[r²SCAN with broken-symmetry determinants] 3C-SiC:OV⁰ at ε = (−0.3, −0.3, 0)%: energy of the singlet state above the triplet = 0.20 eV